DFT results

According to TASK, barium metatantalate in #162 has a harmonic mean of the directional hole effective masses of 1.164 mₑ.
According to DFT-PBEsol, InSc2AlSb4 in #160 has a harmonic mean of the directional hole effective masses of 0.227 mₑ.
According to DFT-r2SCAN, InSbO3 in #160 (remark: doubtful) has a harmonic mean of the directional hole effective masses of 1.928 mₑ.
At the DFT-PBEsol level, Ba4SrO5 in #87 shows a harmonic mean of the directional hole effective masses of 0.944 mₑ, a G_H of 39.81 GPa, a Hill-averaged Young's modulus of 102.3 GPa, a stiffness matrix element C11 of 136.1 GPa and a stiffness matrix element C12 of 52.57 GPa.
According to HISS, CdHg2ZnS4 in #38 has a harmonic mean of the directional hole effective masses of 0.338 mₑ.
At the DFT-r2SCAN level, Ca2AlTaO6 in Fm-3m (remark: doubtful) shows a harmonic mean of the directional hole effective masses of 1.144 mₑ.
According to HSE06+D3(BJ), In3GaBi4S4 in P1 has a harmonic mean of the directional hole effective masses of 0.234 mₑ and an E_mix (ref. InBiS and GaBiS, both C2/m) of 1.615 meV per atom.
At the DFT-PBEsol level, YTl2BiS4 in P2/m shows a harmonic mean of the directional hole effective masses of 0.391 mₑ, a G_H of 26.44 GPa, a Hill-averaged Young's modulus of 67.38 GPa, a VRH Poisson's ratio of 0.274, a polycrystalline longitudinal elastic wave velocity v_l of 3.549 km s⁻¹ and an aggregate shear-wave velocity V_S of 1.979 km s⁻¹.
According to vdW-DF-C09, Ga2B4As3Sb3 in #156 has a harmonic mean of the directional hole effective masses of 0.184 mₑ.
According to DFT-HSE06, CsAgCdO2 in C2/m (remark: doubtful) has a harmonic mean of the directional hole effective masses of 1.556 mₑ.
According to DFT (LDA), In2Al4P3As3 in P3m1 has a harmonic mean of the directional hole effective masses of 0.208 mₑ.
At the WC level, Ga3Al3Sb4As2 in P3m1 (remark: doubtful: the gap is so narrow that the bands may be inverted) shows a harmonic mean of the directional hole effective masses of 0.091 mₑ.